Calculated properties

According to r2SCAN meta-GGA, Au2SnS2Se (Cmc21) has a V/N of 27.4 Å3/atom.

According to DFT (PBEsol), tetragonal manganese zinc telluride MnZn3Te4 (P-42m) (under biaxial strain of -1.6% in the (110) plane) has a maximum zone-centre phonon frequency ω_max of the modelled cell of 215.1 cm⁻¹, a maximum local spin moment of 4.167 μ_B, a total energy per atom referenced to zero strain of 3.773 meV/atom and an avg. in-plane stress (+ = tension) of -1.336 GPa.

According to r2SCAN meta-GGA, tetragonal Ti2GeSi3 (P4/mmm) (same cell size and shape as W2GeSi3) has an average nearest-neighbor distance ⟨dNN⟩ of 2.601 Å and a mean distance d_avg of the 10 nearest atoms from the Ti site of 2.641 Å.

According to r²SCANh, orthorhombic CdHg3S2Te2 (Amm2) has a computed bandgap energy of 0.31 eV.

At the DFT (PBEsol) level, orthorhombic potassium gallium fluoride KGa2F7 (Cmmm) (same cell size and shape as KSc2F7) (remark: without LO-TO splitting) shows a highest Γ-point phonon frequency of 496 cm⁻¹.

At the TM level, cubic intermetallic Pt7Au (Fm-3m) shows a DOS near EF (about ±0.2 eV) of 1.429 states/eV per atom.

At the r2SCAN meta-GGA level, triclinic Sr2Se5S (P1) shows a hole conductivity effective mass (directional harmonic mean) of 0.602 m_e, a maximum zone-centre phonon frequency ω_max of the modelled cell of 367.7 cm⁻¹ and an enthalpy of mixing ΔH_mix from the Pc end members SrSe3 and SrS3 of 20.09 meV/atom.

At the HSE12s level, orthorhombic intermetallic CrGa (Cmcm) (remark: doubtful: it relaxed to a cell whose proportions differ from the given one's by over 8%; without LO-TO splitting) shows a highest Γ-point phonon frequency of 234 cm⁻¹.